Calculated properties

rhombohedral Pt2Cu3Al2 (space group R3m) by PET-OMAD-S (machine-learned potential) → formation energy -0.2 eV/atom
orthorhombic In3Al2P2As3 (space group Imm2), (100) surface plane, 4.1 Å slab by HISS → ionization potential 6.0 eV
Mg2C3 (space group Pnnm), Re substituting for Mg, 1 in 16 by AM05 (remark: doubtful) → net spin moment of the cell 0.479 μB, largest spin moment on one atom 0.228 μB
SrPb2O2Cl2 (space group C2/m) by DFT-HSE06 → computed smallest direct gap 3.487 eV
tetragonal Hf4O5 (space group I4/m) by DFT-r2SCAN → volume 12 Å³/atom
tetragonal AgInTe2 (space group I-42d), substitutional Gd impurity at the Ag site, 1-in-8 replacement by DFT-HSE06 (remark: doubtful: the k-mesh, or the interpolation on it, may be too coarse) → computed widest gap near the Fermi level 0.747 eV [observed: undoped AgInTe2 (I-42d): band gap 0.99 eV (300 K, indirect, absorption)]
rhombohedral PbSnSSe (space group R-3m) by DFT-HSE06 (remark: doubtful: the gap is so narrow that the bands may be inverted) → electron effective mass 0.10 m_e
hexagonal LaNiP (space group P63/mmc), substitutional Zn impurity at the Ni site, 1-in-12 replacement by DFT-r2SCAN → lattice constant a 4.012 Å, lattice constant c 16.65 Å, mean distance from the doped site to its 3 nearest neighbours 2.385 Å, change in volume per atom 0.932 %